First-principles data

| crystal | space group | case | method | remark | result |
|---|---|---|---|---|---|
| lithium indium gallium telluride (Li2InGaTe4) | I-4 | under 8 GPa | PBEsol+U | - | volume per atom 25.6 Å^3/atom |
| CClO2Pb | C2/m | under biaxial strain of -1% in the (010) plane | r2SCAN meta-GGA | without LO-TO splitting | highest optical phonon frequency at Γ 1650 1/cm |
| LuTlSSe | P-6m2 | - | DFT-LDA | - | formation energy from the elements -1.41 eV atom⁻¹ |
| cesium lead zinc telluride (Cs2PbZn2Te4) | C2/m | - | GGA-PBEsol | doubtful | electron effective mass 0.35 mₑ |
| CGe2PbSi2 | Imm2 | - | HSE06 hybrid DFT | - | D(E) averaged from about 0.2 eV below to about 0.2 eV above EF 0.230 states/eV per atom |
| cesium rubidium sodium selenide (CsRbNa2Se2) | P4mm | - | GGA-PBEsol | - | electron effective mass 0.24 mₑ |
| intermetallic Ca2RhNi2 | Immm | - | GGA-PBEsol | without LO-TO splitting | highest optical phonon frequency at Γ 256 1/cm |
| AsIn2N | P3m1 | - | r2SCAN meta-GGA | - | volume per atom 21.5 Å^3/atom |
| intermetallic TiNi2Pb | Fm-3m | using the TiNi2Sn cell parameters | r²SCAN+rVV10 | - | calculated bandgap 0.00 eV |
| SrCa2As2 | P-3m1 | -2.4% biaxial strain in the (0001) plane | GGA-PBEsol | without LO-TO splitting | highest optical phonon frequency at Γ 229 1/cm |
| intermetallic VAu5 | P4/mmm | - | GGA-PBEsol | not the ground state; doubtful | calculated bandgap 0.00 eV |
| intermetallic NiIr3 | Pm-3m | - | GGA-PBEsol | - | ⟨vF⟩ 3.204 10⁵ m/s; spin polarisation in the vicinity of the Fermi level 0.39 %; shear modulus (VRH average) 172.0 GPa; Young's modulus (Voigt–Reuss–Hill average) 441.1 GPa; elastic constant C11 515.9 GPa; elastic constant C12 248.8 GPa |